{"compound": "Hf0.5Zr0.5O2 (Pca2₁)", "system": "clamped to the polar phase's (101) plane at +2% biaxial strain, in its own lowest orientation, one quasi-random Hf16Zr16O64 cell", "method": "r2SCAN+rVV10", "average Bader charge of Hf [e]": 2.74, "average Bader charge of Zr [e]": 2.69, "average Bader charge of O [e]": -1.36}
{"compound": "polar Pca2₁ Hf0.5Zr0.5O2 with anion-site C at 3.12% and charge-compensating O vacancies at 3.12% of the O sites", "system": "stress-free, one quasi-random Hf16Zr16C2O60 cell", "method": "r2SCAN+rVV10", "average Bader charge of Hf [e]": 2.69, "average Bader charge of Zr [e]": 2.65, "average Bader charge of C [e]": -1.97, "average Bader charge of O [e]": -1.36}
{"compound": "HfO2, tetragonal, S.G. P42/nmc, 12.5% of cation sites occupied by Ti", "system": "clamped to the polar phase's (111) plane at 0% biaxial strain, in its own lowest orientation, one quasi-random Hf28Ti4O64 cell", "method": "r2SCAN+rVV10", "remark": "the tetragonal cell is distorted, and is tetragonal only on average", "average Bader charge of Hf [e]": 2.73}
{"compound": "antipolar orthorhombic (Pbca) Hf0.5Zr0.5O2 with S on 6.25% of the anion sites", "system": "stress-free, one quasi-random Hf16Zr16O60S4 cell", "method": "r2SCAN+rVV10", "average Bader charge of Hf [e]": 2.69, "average Bader charge of Zr [e]": 2.67, "average Bader charge of O [e]": -1.35, "average Bader charge of S [e]": -1.14}